Calculated properties

| Compound | Symmetry | System | Functional | Remark | Result |
|---|---|---|---|---|---|
| TiTaRe3 | Fmm2, No. 42 | 5 GPa | r²SCAN | - | V/N 15.2 Å³ per atom |
| Al2Ga2BP5 | R3m, No. 160 | ordered R3m structure with 29% unlike-atom pairs | PET-OMAD-S (machine-learned potential) | - | V/N 18.5 Å³ per atom |
| tellurium dioxide | P42/mbc, No. 135 | - | r2SCAN+D3(BJ) | - | 50th-percentile optical transition energy 6.782 eV |
| K2TiBr6 | I4/m | - | LAK | doubtful | hole eff. mass (directional harmonic avg.) 1.617 m_e |